Q: What does WC give for a neutral Si vacancy (8-fold site) in Hf5Si4 in P-31m (54-atom cell, Si-rich) (remark: doubtful: it includes the strain energy of another functional's geometry)?
A: The defect formation energy is 1.13 eV.

Task: estimate the LDA result for yttrium ruthenium palladium silicide (YRuPdSi2) in I-4m2, no. 119.
Answer: density of states within about 0.4 eV of the Fermi level 0.470 states/eV per atom